Compound & Symmetry & System & Method & Remark & Static permittivity & expt. \\
\hline
Sn3Pb5O12 & P1 & - & r²SCAN & doubtful & 23.8 & - \\
BeCd3Se2Te2 & Cmm2 & - & PBEsol & doubtful & 11.3 & - \\
MgCd3S3Te & Pmn21 & - & r²SCAN+D4 & - & 8.7 & - \\
ordered Cs2CaMg0.5Zn0.5As2 & I-42m & - & PBEsol & doubtful & 14.8 & - \\
RbMgRhCl6 & P312 & - & PBEsol & - & 5.6 & - \\
K4H2ClBr & P2/m & at 8 gigapascals & r²SCAN & - & 4.4 & - \\
BeO & F-43m & +1.5% biaxial strain in the (001) plane & PBEsol & - & 7.2 & unstrained BeO (P63mc): static permittivity = 6.7 (at 1 GHz) \\
SrSeO4 & I41/a & -2.25% isotropic strain within the (001) plane & r²SCAN+D4 & - & 9.2 & - \\
Li3TaO4 & I-42m & - & GAM & - & 6.4 & - \\
Rb2HfCl2Br4 & C2/m & - & r²SCAN & - & 7.4 & - \\
Zn6SnO8 & Fm-3m & - & PBEsol & doubtful & 22.4 & - \\
SrAg2Se2 & P-3m1 & - & r²SCAN+D4 & doubtful & 13.5 & - \\
vacancy-ordered double perovskite Rb2TiCl6 & Fm-3m & - & r²SCAN & - & 6.9 & - \\
Ca2MgO3 & P-3m1 & - & SG4 & - & 14.6 & - \\
MgSc2HfO6 & R-3 & - & PBEsol & - & 15.9 & - \\
Ba4MgTe5 & R-3m & - & PBEsol & - & 15.3 & - \\